First-principles data

surface-bound TiBr3 on (210)-oriented TiSi (silicon termination, axial lengths b < c < a) / optB88-vdW//rev-vdW-DF2 (remark: the same calculation in rev-vdW-DF2 missed its lab check) / adsorption energy (negative if bound) -3.32 eV / formation energy (against Ti(s), HBr(g) and H2(g)) -6.29 eV
iPrOH adsorbed on 4H-SiC(0001), with one H on each top Si atom, molecularly adsorbed at 1.02 per nm² / r²SCAN+rVV10 / shortest nonbonded distance from adsorbate H to surface H 2.29 Å
gas-phase reaction Mo(NtBu)2(StBu)2 + NH3 → Mo(NtBu)2(NH2)(StBu) + tBuSH / ωB97M(2)//PBE0-D3(BJ) (remark: not checked against measurements) / reaction enthalpy at 298 K 58.9 kJ/mol
IrSi(1 1 1) (Pnma), outer planes as cut: Ir/Si/Ir/Si2 at depths of 0.0/0.8/1.1/1.2 Å, axes: 5.6 × 3.3 × 6.3 Å / optB88-vdW//rev-vdW-DF2 (remark: not checked against measurements) / surface energy 2.0 J/m2
phosphosilicate glass with one P to eight Si (modelled as Si32P4O74), one NH3 molecule / r²SCAN on r²SCAN+rVV10 geometries (remark: not checked against measurements; the glass is a bond-switching model) / solution energy at the lowest site (from the free gas, negative if bound, median over 5 cells) -0.51 eV
hexagonal BN, Mo(B) / r²SCAN+rVV10 with HSE06 band edges (remark: such peaks were too low in GaN) / emission peak if radiative (hole capture at charge 0) 2.06 eV
clean NiSi(010) surface (indexed in Pnma with b as the shortest axis), surface Si atom (bonded to 4 Ni and Si, and to O of the adsorbate; 0.1 Å above the adsorbate-free surface's top heavy atom; one of 2 alike) beside reacted EtCOOH (split into C3H5O (on Ni and Si) and OH (on Si)), adsorbate coverage of 0.89 per nm² / r²SCAN+rVV10 (remark: the thin slab distorts; the surface is metastable, as it has a lower form; other products may be lower) / shortest bond length Si-Ni 2.27 Å / longest bond length Si-Ni 2.38 Å / bond length Si-Si 2.59 Å / bond length Si-O (to the adsorbate) 1.65 Å
gaseous TeH(iPr) / PBE0-D3(BJ) / Te-H distance (centre to ligand) 1.659 Å / Te-C distance (centre to ligand) 2.171 Å / intrinsic atomic orbital charge on the central Te 0.10 e / Bader charge on the central Te 0.37 e
one H substituting for O in amorphous In-Ga-Zn oxide (In:Ga:Zn = 2:1:3), defect charge +1, H bridging two Zn at 1.59 and 1.84 Å, H to nearest O 2.75 Å / r2SCAN meta-GGA (remark: a learned potential made the glass; this method's wavenumbers just missed their lab check) / highest harmonic wavenumber of H 1644 cm-1 / Bader charge of H -0.41 e
Zr5Sb3S (P63/mcm), r2SCAN-optimized geometry / HSE06 hybrid DFT / mean Fermi velocity 4.55 ×10⁵ m/s
bare Co(0001) slab, reaction MoCl5 → MoCl4* + Cl* at a full inhibitor layer of aniline (bound by aniline → C6H6N* + ½ H2; 2.0 per nm²), less one molecule per cell,, in-plane cell area 1.47 nm², pressure of the gas 10 Pa / transition-state theory on r²SCAN+rVV10 (remark: not checked against measurements; an unconfirmed saddle; the product can fall back, so it assumes a further step that takes 1 s; with estimated vibrations) / log10 of the net rate per site in s⁻¹, ignoring competing reactions (250 °C) 1.1 / log10 of the net rate per site in s⁻¹, ignoring competing reactions (400 °C) 0.8 / log10 of the net rate per site in s⁻¹, ignoring competing reactions (550 °C) 0.7
a free-standing (101) film of 12 cation layers cut from polar orthorhombic (Pca21) ZrO2, polar axis c, with 1 × (OH⁻ added on the positive face and H⁺ added on the negative face) per 37 Å² cell / LDA on r²SCAN+rVV10 geometries (remark: not checked against measurements; sensitive to the arrangement of H) / vacuum level at the polarization's positive face minus that at its negative face 0.13 eV